orthorhombic Zr3SnS [Pnma, orthorhombic]
functional: r2SCAN
average Zr Bader charge: 1.14 e
average Sn Bader charge: -1.69 e
average S Bader charge: -1.74 e

tetragonal RuZnSn [I4/mmm, tetragonal]
functional: r2SCAN
average Ru Bader charge: -0.66 e
average Zn Bader charge: 0.19 e
average Sn Bader charge: 0.47 e

C14H16N2O3 [P-1]
functional: r²SCAN+rVV10
average C Bader charge: 0.31 e
average H Bader charge: 0.05 e
average O Bader charge: -1.17 e
average N Bader charge: -0.84 e

tetragonal YMgRh4Al2 [P4/mmm, tetragonal]
functional: r2SCAN
average Y Bader charge: 1.60 e
average Mg Bader charge: 1.60 e
average Rh Bader charge: -1.58 e
average Al Bader charge: 1.57 e

monoclinic K3NaFeCl6 [C2/c, monoclinic]
functional: r²SCAN+U+rVV10
average K Bader charge: 0.86 e
average Na Bader charge: 0.88 e
average Fe Bader charge: 1.35 e
average Cl Bader charge: -0.80 e

SrFe3(CO3)4 [R3]
functional: r²SCAN+U
average Sr Bader charge: 1.68 e
average Fe Bader charge: 1.57 e
average C Bader charge: 2.38 e
average O Bader charge: -1.32 e

YbIr6Si4 [P-6m2]
functional: r2SCAN
average Yb Bader charge: 1.58 e
average Ir Bader charge: -1.08 e
average Si Bader charge: 1.23 e

tetragonal YAcO2Se [P4mm, tetragonal]
functional: r2SCAN
average Y Bader charge: 2.15 e
average Ac Bader charge: 2.17 e
average O Bader charge: -1.46 e
average Se Bader charge: -1.41 e

cubic Co2AuS4 [Fd-3m, cubic]
functional: r2SCAN
average Co Bader charge: 0.78 e
average Au Bader charge: 0.26 e
average S Bader charge: -0.45 e

trigonal Sr2Ca3Mg4 [P-3m1, trigonal]
functional: r2SCAN
average Sr Bader charge: 1.12 e
average Ca Bader charge: 1.13 e
average Mg Bader charge: -1.41 e

monoclinic TaVIr2Si2 [Pm, monoclinic]
functional: r2SCAN
average Ta Bader charge: 1.64 e
average V Bader charge: 1.32 e
average Ir Bader charge: -1.89 e
average Si Bader charge: 0.42 e

tetragonal Ba2HfTe2S2 [I4/mmm, tetragonal]
functional: r²SCAN+rVV10
average Ba Bader charge: 1.46 e
average Hf Bader charge: 2.11 e
average Te Bader charge: -1.22 e
average S Bader charge: -1.30 e

Ca2LaPd9 [R-3m]
functional: r2SCAN
average Ca Bader charge: 1.39 e
average La Bader charge: 1.68 e
average Pd Bader charge: -0.49 e

orthorhombic LuNi2SiH [Cmcm, orthorhombic]
functional: r2SCAN
average Lu Bader charge: 1.70 e
average Ni Bader charge: -0.53 e
average Si Bader charge: -0.17 e
average H Bader charge: -0.46 e

tetragonal V2Sb [I4/mmm, tetragonal]
functional: r2SCAN
average V Bader charge: 0.56 e
average Sb Bader charge: -1.13 e

Ni3RhPd [P-1]
functional: r2SCAN
average Ni Bader charge: 0.16 e
average Rh Bader charge: -0.19 e
average Pd Bader charge: -0.30 e

Cu3PSe4 [P-43m]
functional: r2SCAN
average Cu Bader charge: 0.44 e
average P Bader charge: 0.43 e
average Se Bader charge: -0.44 e

monoclinic Y3Ir2Ge4 [C2/m, monoclinic]
functional: r2SCAN
average Y Bader charge: 1.67 e
average Ir Bader charge: -1.26 e
average Ge Bader charge: -0.62 e

ScH2Cl3 [P63/mmc]
functional: r²SCAN+rVV10
average Sc Bader charge: 2.00 e
average H Bader charge: 0.00 e
average Cl Bader charge: -0.67 e

Ta2C [Pnma]
functional: r2SCAN
average Ta Bader charge: 1.02 e
average C Bader charge: -2.04 e

monoclinic Ta2IrSi2 [C2/m, monoclinic]
functional: r2SCAN
average Ta Bader charge: 1.18 e
average Ir Bader charge: -2.15 e
average Si Bader charge: -0.10 e

rhombohedral TaP2Se6 [R3, rhombohedral]
functional: r²SCAN+rVV10
average Ta Bader charge: 1.83 e
average P Bader charge: 0.37 e
average Se Bader charge: -0.43 e

YRuF6 [C2/m]
functional: r2SCAN
average Y Bader charge: 2.43 e
average Ru Bader charge: 1.88 e
average F Bader charge: -0.72 e

orthorhombic RbLuFeO3 [Cmcm, orthorhombic]
functional: r²SCAN+U
average Rb Bader charge: 0.85 e
average Lu Bader charge: 2.12 e
average Fe Bader charge: 1.25 e
average O Bader charge: -1.41 e